Computed values

A (10-10)-oriented film of La6In2Sb (film thickness ~8 Å, plane indexed on the ordered lattice, Al replacing the outermost In atoms) was studied in PBEsol+SOC, where its work function equals 3.07 eV.
Within HISS, the (101) facet of LaPd4Sn2 (space group I4/mcm) (d_slab = 14.6 Å) is found to have a work function of 4.08 eV.
The (110) surface of NiAl5 (space group P4/mmm) (7.9 Å film) was studied in DFT-LDA, where its work function equals 4.42 eV.
Within GGA-PBEsol, a (10-10) film of CaSn2 (about 12 Å thick, with Pb for the outermost Sn) (remark: doubtful) is found to have a work function of 4.13 eV.
The (110) facet of ZnGa4Al5 (space group P2/m) (d_slab = 6.1 Å) was studied in DFT-LDA, where its work function equals 4.46 eV.
The (100) facet of Ba6Mg2In (space group Fmmm) (d_slab = 6.1 Å) was studied in r2SCAN+SOC, where its work function equals 2.42 eV.
Within r²SCAN, the (10-10) facet of Ti6N2O (space group P-31m) (d_slab = 17.8 Å) is found to have a work function of 3.12 eV.
The (11-20) facet of WCo (space group R-3m) (d_slab = 8.0 Å) was studied in GGA-PBEsol, where its work function equals 4.26 eV.
The (100) surface of FeRhCu2 (space group I-4m2) (7.3 Å film) was studied in r²SCAN, where its work function equals 4.55 eV.
The (110) facet of V4W3Cr (space group P4/mmm) (d_slab = 6.4 Å) was studied in HISS, where its work function equals 5.04 eV.
Within BLYP, the (100) facet of Zr2InAl (space group I-4m2) (d_slab = 8.3 Å) is found to have a work function of 3.42 eV.
A (110) film of W2IrRh (about 8 Å thick, with Co for the outermost Rh) was studied in GGA-PBEsol, where its work function equals 4.74 eV.
The (001) surface of Pd2Ag5 (space group C2/c) (7.3 Å film) was studied in r2SCAN+SOC, where its work function equals 4.34 eV.
Within HISS, a 2D sheet of MoVS4 is found to have a work function of 6.22 eV.
Within HISS, a (100)-oriented film of TaGa2Al (~11 Å thick ({110} of the parent tetragonal lattice), outermost Al replaced by In) is found to have a work function of 4.37 eV.
Within GGA-PBEsol, a (001)-oriented film of ScNbGe (film thickness ~7 Å, plane indexed on the ordered lattice, Sb replacing the outermost Sc atoms) is found to have a work function of 3.93 eV.